DFT results

formula & space group & system & method & remark & result \\
\hline
bilayer of a-Al2O3 on top of a-InGaZnO4 & - & O atom (bonded to 1 Zn at 1.93 Å and 3 In at 2.15 to 2.21 Å; 2.5 Å from the defect's centre; 3.1 Å into the amorphous InGaZnO4 from the interface) at an O vacancy with added NH (charge 0; 1.2 Å into the amorphous InGaZnO4 from the interface) in a stack & r²SCAN ΔSCF on HSE06 geometries & atoms' shifts narrowly missed their lab check; one small model of the interface & O 1s CLS vs. mean BE inside defect-free a-InGaZnO4 -0.36 eV \\
orthorhombic Hf0.5Zr0.5O2 between W(001) electrodes & - & O atom (bonded to 2 Hf at 2.10 to 2.14 Å and 2 W at 2.17 Å; 1.5 Å into the orthorhombic Hf0.5Zr0.5O2 from the electrode's outer plane that the polarization points towards) in a stack & LAK ΔSCF on r²SCAN geometries & atoms' shifts narrowly missed their lab check; one small model of the interface; the shift's zero is unsure by a few tenths of an eV & O 1s core-level shift relative to the mean binding energy in orthorhombic Hf0.5Zr0.5O2 3 to 5.5 Å from the metal -0.01 eV \\
α-cristobalite SiO2(101) with 4.9 single silanols per nm² & - & O atom (in C2H7HfO3Zn; bonded to H, Hf and Zn) of the adsorbed product of the step Hf-O-H* + ZnEt2 → Hf-O-ZnEt* + C2H6 (earlier: HfCl4 binds at O-H and loses Cl as HCl, then H2O replaces the grafted group's Cl with OH, releasing HCl (three times)), coverage 0.61 per nm² & PBEsol ΔSCF on r²SCAN+rVV10 geometries & not checked against measurements; the product may have lower forms & O 1s core-level shift with respect to O bound to 2 H atoms in gaseous H2O -2.00 eV \\
SiO2 on strained Si0.75Ge0.25(001) lattice-matched in plane to Si & - & O atom (bonded to 2 Si at 1.63 to 1.64 Å with an angle of 132°; 2.5 Å from the defect's centre; 2.8 Å into the amorphous SiO2 from the interface) at an O vacancy (charge 0; 2.7 Å into the amorphous SiO2 from the interface) in a stack & r²SCAN ΔSCF on HSE06 geometries & atoms' shifts narrowly missed their lab check; one small model of the interface; the alloy is an ordered stand-in & O 1s CLS vs. mean BE inside defect-free a-SiO2 -0.49 eV \\
bilayer of a-HfO2 on top of a-In3GaZn2O8 & - & O atom (bonded to 1 Zn at 1.96 Å and 3 In at 2.12 to 2.37 Å; 6.4 Å into the amorphous In3GaZn2O8 from the interface) in a stack & PBEsol ΔSCF on HSE06 geometries & atoms' shifts narrowly missed their lab check; one small model of the interface & E_B − ⟨E_B⟩ for O 1s (average taken inside the amorphous In3GaZn2O8) -0.06 eV; ΔE_B(O 1s, initial state) relative to the amorphous In3GaZn2O8 interior mean 0.15 eV; core-hole screening contribution to the O 1s shift with respect to the average line in the interior of the amorphous In3GaZn2O8 -0.21 eV \\
gallium zinc oxide (amorphous, 5 Ga per 1 Zn) & - & O atom (of those within 4 Å) whose 1s level changes most at an O vacancy (charge +2) & r²SCAN ΔSCF & not checked against measurements; a learned potential made the glass; without the cell's charged background, about 0.2 eV higher per unit of positive charge; some sites include a lasting rearrangement of the glass & ΔE_B(O 1s) relative to the O average in the defect-free film (mean of 7 sites) 0.65 eV; O 1s chemical shift with respect to the average O 1s binding energy in the defect-free film, lowest of 7 sites -0.23 eV; maximum ΔE_B(O 1s) over 7 sites, referenced to the mean for O in the defect-free film 1.64 eV \\
amorphous In-Ga-Zn-O (In:Ga:Zn = 1:3:2) & - & O atom (neighbours Ga at 1.82 Å (which has 4 O), Zn at 1.96 Å (5 O), Ga at 2.01 Å (5 O), Zn at 2.28 Å (4 O); 3.37 Å from the defect) at interstitial H (charge -1; as H on metal; nearest metals In at 1.8 Å, Zn at 2.2 Å, Zn at 2.9 Å, Zn at 2.9 Å and Ga at 3.1 Å) & LAK ΔSCF on r²SCAN geometries & not checked against measurements; a learned potential made the glass; usually not the lowest form at this charge; includes a lasting rearrangement of the glass; without the cell's charged background, about 0.2 eV higher per unit of positive charge & XPS chemical shift ΔE_b of the O 1s level relative to its mean in the defect-free film 0.31 eV \\
cubic yttrium oxide & No. 206 & substitutional Cl impurity at the O site, charge +1, atom: O with 4 Y at 2.14 to 2.36 Å, 4.7 Å from the defect & HSE06 ΔSCF on r²SCAN geometries & such values missed their lab check & ΔBE(O 1s) vs. defect-free bulk 0.56 eV \\
(010)-oriented monoclinic ZrO2 between two (001)-oriented TiN electrodes with O added at an areal density of 5.5 nm⁻² & - & O atom (bonded to 1 Ti at 2.01 Å and 3 Zr at 2.30 to 2.48 Å; 4.0 Å from the defect's centre; 2.1 Å into the monoclinic ZrO2(010) from the electrode's outer plane) at an O vacancy (2.0 Å into the monoclinic ZrO2(010) from the electrode's outer plane) in a stack & r²SCAN ΔSCF & atoms' shifts narrowly missed their lab check; one small model of the interface; includes a wider rearrangement of the stack; atoms move off their sites; the defect has rebonded away from its first site; the shift's zero is unsure by a few tenths of an eV & O 1s BE shift (zero at the mean line of defect-free monoclinic ZrO2(010), 3–5.5 Å from the metal) -0.58 eV \\
bare rutile TiO2(110) & - & O atom (in ClMoO2; bonded to Mo, and to Ti of the surface) of the adsorbed product of the step MoO2Cl2 → MoO2Cl* + Cl*, coverage 0.87 per nm² & PBEsol ΔSCF on r²SCAN+rVV10 geometries & not checked against measurements; the product may have lower forms & O 1s binding energy shift relative to O bonded to Mo in gas-phase MoO2Cl2 -2.15 eV \\
amorphous In-Ga-Zn oxide (In:Ga:Zn = 2:1:1) & - & O atom (neighbours In at 2.09 Å (which has 5 O), In at 2.13 Å (4 O), In at 2.29 Å (6 O), In at 2.30 Å (6 O); 2.55 Å from the defect) at an O vacancy (charge +2; the missing O was bonded to 3 In; nearest metals In at 2.2 Å, In at 2.5 Å, Ga at 2.7 Å, Zn at 2.7 Å and Zn at 2.8 Å) & LAK ΔSCF on r²SCAN geometries & not checked against measurements; a learned potential made the glass; includes a lasting rearrangement of the glass; without the cell's charged background, about 0.2 eV higher per unit of positive charge & XPS chemical shift ΔE_b of the O 1s level relative to its mean in the defect-free film 0.58 eV \\
monoclinic hafnium oxide & No. 14 & N interstitial defect, charge +1, atom: O with 1 N at 1.47 Å and 3 Hf at 2.13 to 2.36 Å, 1.5 Å from the defect & HSE06 ΔSCF on r²SCAN geometries & such values missed their lab check & ΔE_B(O 1s) relative to the same site in the perfect lattice 2.45 eV; O 1s BE shift referenced to the mean over O sites in the pristine host 2.19 eV \\
GeO2/Ge(001) structure after nitridation & - & O atom (bonded to 2 Ge at 1.75 to 1.76 Å with an angle of 131°; 5.4 Å into the amorphous GeO2 from the interface) in a stack & PBEsol ΔSCF on HSE06 geometries & atoms' shifts narrowly missed their lab check; one small model of the interface; a final state kept from drawing electrons into an empty level & E_B − ⟨E_B⟩ for O 1s (average taken inside the amorphous GeO2) 0.22 eV; ΔE_B(O 1s, initial state) relative to the amorphous GeO2 interior mean 0.24 eV; core-hole screening contribution to the O 1s shift with respect to the average line in the interior of the amorphous GeO2 -0.02 eV \\
rhombohedral lanthanum aluminate & - & substitutional Mg impurity at the Al site, charge -1, atom: O with 1 Al at 1.84 Å, 1 Mg at 2.00 Å and 4 La at 2.46 to 2.88 Å, 2.0 Å from the defect & PBEsol ΔSCF on r²SCAN geometries & such values missed their lab check & ΔBE(O 1s) vs. defect-free bulk -0.49 eV \\
amorphous In2O3 & - & O atom (neighbours In at 2.06 Å (which has 4 O), In at 2.21 Å (4 O), In at 2.24 Å (5 O); 2.84 Å from the defect) at an O vacancy (charge 0; the missing O was bonded to 3 In; nearest metals In at 1.7 Å, In at 2.0 Å, In at 2.6 Å, In at 3.8 Å and In at 3.8 Å) & HSE06 ΔSCF on r²SCAN geometries & not checked against measurements; a learned potential made the glass; it may ionize in a larger cell & XPS chemical shift ΔE_b of the O 1s level relative to its mean in the defect-free film -0.19 eV \\
bilayer of a-SiO2 on top of a-InGaZnO4 & - & O atom (bonded to 1 Si at 1.67 Å, 1 Ga at 2.04 Å and 1 In at 2.19 Å; 0.8 Å into the amorphous InGaZnO4 from the interface) in a stack & PBEsol ΔSCF on HSE06 geometries & atoms' shifts narrowly missed their lab check; one small model of the interface & E_B − ⟨E_B⟩ for O 1s (average taken inside the amorphous InGaZnO4) 0.52 eV; ΔE_B(O 1s, initial state) relative to the amorphous InGaZnO4 interior mean -0.12 eV; core-hole screening contribution to the O 1s shift with respect to the average line in the interior of the amorphous InGaZnO4 0.64 eV \\
bare Cu(111) slab & - & O atom (bonded to 3 Cu of the surface) of adsorbed atomic O, adsorption density 1.14 nm⁻² & r²SCAN ΔSCF on r²SCAN+rVV10 geometries & not checked against measurements & shift in O 1s core ionisation energy (binding energy plus adsorbate-free surface work function) relative to oxygen attached to 2 H in H2O gas -6.37 eV; initial-state (IS) shift of the O 1s core-electron binding energy from that of O attached to 2 H in gaseous H2O, corrected by adding the adsorbate-free surface's work function 0.16 eV; screening contribution to the O 1s binding energy shift with respect to O bound to 2 H in gaseous H2O, with the work function of the adsorbate-free surface added -6.53 eV \\
InGaZnO4 quenched into the amorphous state at 3 K ps⁻¹ & - & O atom (neighbours Ga at 1.84 Å (which has 4 O), Ga at 1.88 Å (4 O), In at 2.09 Å (6 O)), sample 7, generated by quenching, no defect introduced & LAK ΔSCF on r²SCAN geometries & not checked against measurements; a learned potential made the glass & XPS chemical shift ΔE_b of the O 1s level relative to its mean in the defect-free film 0.23 eV \\
amorphous ZrO2 on amorphous SiO2 & - & O atom (bonded to 2 Si at 1.63 Å with an angle of 130°; 0.1 Å into the amorphous ZrO2 from the interface) in a stack & HSE06 ΔSCF & atoms' shifts narrowly missed their lab check; one small model of the interface & E_B − ⟨E_B⟩ for O 1s (average taken inside the amorphous ZrO2) 1.62 eV \\
bilayer of a-HfO2 on top of a-InGa3Zn2O8 & - & O atom (bonded to 2 Ga at 1.81 to 1.88 Å and 1 Zn at 1.93 Å; 3.2 Å from the defect's centre; 5.6 Å into the amorphous InGa3Zn2O8 from the interface) at an O vacancy with added N (charge -1; 6.2 Å into the amorphous InGa3Zn2O8 from the interface) in a stack & HSE06 ΔSCF & atoms' shifts narrowly missed their lab check; one small model of the interface; includes a wider rearrangement of the stack & O 1s CLS vs. mean BE inside defect-free a-InGa3Zn2O8 -0.39 eV \\
uncovered (111) face of CoSi2 with a terminal silicon–cobalt–silicon trilayer & - & O atom (bonded to 2 Si and Co of the surface) of reacted O3 (split into 2 × O (on Si) and O (on Co and Si)), adsorption density 0.91 nm⁻² & RPBE ΔSCF on r²SCAN+rVV10 geometries & not checked against measurements; other products may be lower & O 1s binding energy plus the adsorbate-free surface's work function, minus the same level's binding energy for O bonded to O in gas-phase O3 -5.22 eV \\
p(2×1)-O/Mo(110) (0.5 ML, threefold hollow) & - & O atom (bonded to H and C, and to 2 Mo of the surface) of intact adsorbed EtOH, adsorption density 0.89 nm⁻² & r²SCAN ΔSCF on r²SCAN+rVV10 geometries & not checked against measurements & core-level O 1s binding-energy shift (relative to O bonded to H and C in gaseous EtOH, after adding the adsorbate-free surface's work function) 0.21 eV; initial-state part of the O 1s shift (relative to O bonded to H and C in gaseous EtOH, after adding the adsorbate-free surface's work function) 3.44 eV; final-state (screening) part of the O 1s shift (relative to O bonded to H and C in gaseous EtOH, after adding the adsorbate-free surface's work function) -3.23 eV \\
clean, distorted cubic TaN(100) surface & - & O atom (bonded to H and C, and to Ta of the surface) of intact adsorbed iPrOH, adsorption density 0.65 nm⁻² & PBEsol ΔSCF on r²SCAN+rVV10 geometries & not checked against measurements; the thin slab distorts; the surface is metastable, as it has a lower form; the slab is probably too thin, so it may be 0.4 eV off & core-level O 1s binding-energy shift (relative to O bonded to H and C in gaseous iPrOH, after adding the adsorbate-free surface's work function) -0.79 eV \\
bare Si(100) in the p(2×2) buckled-dimer reconstruction & - & O atom (bonded to C) of intact adsorbed CO2, adsorption density 0.85 nm⁻² & r²SCAN ΔSCF on r²SCAN+rVV10 geometries & not checked against measurements; less sure, as electrons probably drifted into a level that the hole pulls down & O 1s binding energy shift relative to O bonded to C in gas-phase CO2 -5.32 eV; core-hole screening part of the O 1s CLS relative to O bonded to C in an isolated CO2 molecule -3.35 eV \\
pair of Ru(0001) electrodes separated by amorphous Al2O3 & - & O atom (bonded to 3 Al at 1.78 to 1.91 Å; 5.0 Å into the amorphous Al2O3 from the electrode's outer plane) in a stack & PBEsol ΔSCF on r²SCAN geometries & atoms' shifts narrowly missed their lab check; one small model of the interface; the stack has a lower, rebuilt form; the shift's zero is unsure by a few tenths of an eV & O 1s BE shift (reference: mean peak position in amorphous Al2O3, 3–5.5 Å from the metal) -0.33 eV; initial-state contribution to the O 1s core-level shift relative to the mean line in the amorphous Al2O3 at 3 to 5.5 Å from the metal -0.40 eV; screening contribution to the O 1s binding energy shift relative to the average at 3–5.5 Å from the metal in amorphous Al2O3 0.07 eV \\
amorphous In-Zn oxide (In:Zn = 1:2) & - & O atom (of a hydroxyl; neighbours In at 2.11 Å (which has 4 O), In at 2.18 Å (6 O); H at 0.992 Å; 0.99 Å from the defect) at an O vacancy holding two H (charge +2; as one H on metal and a hydroxyl; the missing O was bonded to 2 In and 2 Zn; nearest metals Zn at 1.9 Å, In at 2.0 Å, In at 2.3 Å, Zn at 3.0 Å and Zn at 3.5 Å) & HSE06 ΔSCF on r²SCAN geometries & a learned potential made the glass; without the cell's charged background, about 0.2 eV higher per unit of positive charge & XPS chemical shift ΔE_b of the O 1s level relative to its mean in the defect-free film 1.13 eV \\
HfO2/SiO2 on Si0.75Ge0.25(001) strained to Si & - & mean line of the regular O atoms inside the amorphous HfO2 in a stack & HSE06 ΔSCF & one small model of the interface; the alloy is an ordered stand-in; includes this model's interface dipole & O 1s binding energy shift with respect to the average peak position within the amorphous SiO2 on the upper surface of the channel -1.34 eV \\
bare Ir(111) slab & - & O atom (bonded to 3 Ir of the surface) of reacted RuO4 (split into O3Ru (on Ir) and O (on Ir)), adsorption density 0.98 nm⁻² & PBEsol ΔSCF on r²SCAN+rVV10 geometries & not checked against measurements; other products may be lower & ΔE_B(O 1s) relative to Ru-bonded O in RuO4 gas with the surface's pre-adsorption work function added -3.25 eV \\
layer of (001)-oriented m-HfO2 with an amorphous SiO2 underlayer & - & O atom (bonded to 1 Si at 1.63 Å and 1 Hf at 1.97 Å with an angle of 137°; bonded to the added Hf; 2.4 Å into the amorphous SiO2 from the interface) at interstitial Hf (charge +2; 1.0 Å into the amorphous SiO2 from the interface) in a stack & HSE06 ΔSCF & atoms' shifts narrowly missed their lab check; one small model of the interface; includes a wider rearrangement of the stack; atoms move off their sites; includes this model's interface dipole & O 1s core-electron binding energy (CEBE) minus its mean inside the monoclinic HfO2 without the defect 1.04 eV \\
Al2O3 film on the GaN(0001) substrate & - & O atom (bonded to 3 Al at 1.72 to 1.89 Å; 3.7 Å from the defect's centre; 2.9 Å into the amorphous Al2O3 from the interface at the Ga face (0001) of GaN) at an O vacancy (charge 0; 2.7 Å into the amorphous Al2O3 from the interface at the Ga face (0001) of GaN) in a stack & r²SCAN ΔSCF on HSE06 geometries & atoms' shifts narrowly missed their lab check; one small model of the interface; the glass has partly ordered & O 1s CLS vs. mean BE inside defect-free a-Al2O3 -0.67 eV \\
HfO2/SiO2 on Si(001) & - & O atom (bonded to 2 Si at 1.62 Å with an angle of 147°; 3.3 Å from the defect's centre; 2.5 Å into the amorphous SiO2 from the Si/SiO2 interface at the channel's upper face) at a Si dangling bond (backed by two Si and one O) with added OH (charge 0; 0.2 Å into the amorphous SiO2 from the Si/SiO2 interface at the channel's upper face) in a stack & r²SCAN ΔSCF on HSE06 geometries & atoms' shifts narrowly missed their lab check; one small model of the interface & O 1s core-level shift (CLS) referenced to the same atom in the defect-free cell 0.15 eV \\
o-Hf0.5Zr0.5O2(100) on a-SiO2 & - & O atom (bonded to 2 Zr at 2.04 to 2.16 Å and 1 Hf at 2.07 Å; 2.4 Å from the defect's centre; 2.9 Å into the orthorhombic Hf0.5Zr0.5O2 from the interface) at an O vacancy (charge 0; 1.8 Å into the orthorhombic Hf0.5Zr0.5O2 from the interface) in a stack & HSE06 ΔSCF & atoms' shifts narrowly missed their lab check; one small model of the interface; the alloy is an ordered stand-in & O 1s core-level shift (CLS) referenced to the same atom in the defect-free cell 0.32 eV \\